Simulation summary

When a 2D slab of molybdenum rhenium sulfide MoReS4 is calculated with DFT (r2SCAN), the work function is 4.5 eV.

When the barium strontium hafnium oxide BaSr2Hf3O9 (P-3m1, trigonal) is calculated with DFT (PBEsol), the calculated bandgap energy is 3.6 eV.